Calculated properties

Calculations on a surface N atom (bonded to 3 Si; 3.6 Å below the adsorbate-free surface's top heavy atom) beside intact adsorbed BuNH2 on amorphous Si3N4 slab terminated by NH2 (4.3 nm⁻²) and NH (4.3 nm⁻²) (adsorbed at a surface density of 0.86 × 10¹⁴ per cm²) with r²SCAN on r²SCAN+rVV10 geometries (remark: one small patch, and a learned potential made the glass; the surface is metastable, as it has a lower form; a bond of the surface opens) yield a Bader charge of N (ground state) of -2.28 e and a Bader charge of N (with the core hole, counting its charge) of -1.71 e.